formula, case, method, remark, result
non-crystalline In–Ga–Zn oxide with [In]:[Ga]:[Zn] = 1:1:4, "Zn atom (bonded to 4 O; 2.39 Å from the defect) at interstitial H (charge -1; as a hydroxyl; nearest metals Zn at 2.4 Å, Ga at 2.6 Å, Zn at 2.6 Å, Ga at 2.7 Å and Zn at 2.8 Å)", LAK on r2SCAN geometries, "such values missed their lab check; a learned potential made the glass; the structure isn't a minimum in HSE06; it may ionize in a larger cell; metals trap two of the electrons, and in HSE06 such forms are almost never as stable as charge +1; includes a lasting rearrangement of the glass", ⁶⁷Zn C_Q 15.9 MHz
surface reaction CH3CH2OH* → CH2CH2OH* + H* over Ru(0001) in the presence of 2.5 adsorbed acac groups per nm², "1.59 nm² cell, acac: acetylacetonate", r2SCAN+rVV10//rev-vdW-DF2, not checked against measurements, ΔE_rxn (species adsorbed separately) 0.37 eV